Computed values

Calculations on AuCu3-type YTl3 with LDA (remark: doubtful: it includes the strain energy of another functional's geometry) yield a formation energy per atom of -0.35 eV atom⁻¹.